formula  space group  system  functional  result
Cd2SeTe  R3m  +2% uniaxial strain along [0001]  CHGNet 0.3.0+D3(BJ) (machine-learned potential)  E_strained − E_unstrained 0.543 meV/atom; longitudinal stress in uniaxial tension (+) or compression (−) 0.187 GPa
GaHg2AgTe4  I-42m, No. 121  -  BEEF-vdW  VRH shear modulus G 12.28 GPa; Hill-averaged Young's modulus 32.68 GPa; single-crystal elastic constant C11 42.52 GPa; single-crystal elastic constant C12 26.99 GPa; single-crystal elastic constant C13 27.46 GPa; single-crystal elastic constant C33 40.89 GPa